Simulation summary

Crystal  Symmetry  System  Functional  Remark  Result
La₂Cr₂O₃Se₂  I4/mmm  -  hybrid DFT (HSE06)  not the ground state  volume 17.8 A^3/atom
Sc3CoIn2  P4/mmm  -1.2% biaxial strain in the (110) plane  BEEF-vdW  -  volume 20.1 A^3/atom
LiNbIrTl  F-43m  -  PET-MAD-S 1.6+D3(BJ) (machine-learned potential)  -  isotropic aggregate V_P 4.206 km/s; v_t (polycrystal) 1.819 km/s; θ_D from elastic constants 242.4 K
VZr2S3Se3  P3m1  -  rVV10  -  incompressibility 38 GPa
ordered YHfGe₀.₅Si₀.₅  P4mm  -  SOGGA11  -  formation energy -0.77 eV atom⁻¹
WIr₂In  P4/mmm  -  DFT (PBEsol)  -  formation energy -0.21 eV atom⁻¹
LiPtAl₂  Fm-3m  -  DFT (PBEsol)  -  EPC constant λ 0.296; electron mean free path (EMFP) at 300 K 18.37 nm
ordered Cd₀.₂₅Hg₀.₂₅Zn₀.₅Se  P3m1  -  PET-OMAD-S (machine-learned potential)  -  incompressibility 55 GPa